r2SCAN+rVV10 shifted to the HSE06 gap gives Na4Ba2SrAs4 (Immm) a computed onset above band gap of 0.24 eV, an onset of direct absorption at 10 per μm of 2.48 eV, a direct absorption at 589 nm of 6.9 per μm and an efficiency of an ideal solar cell 0.5 μm thick by direct absorption of 18.0 %.
DFT (r2SCAN) gives Eu3Au (Pnma) a nearest neighbours (Eu–Au) of 3.08 Å.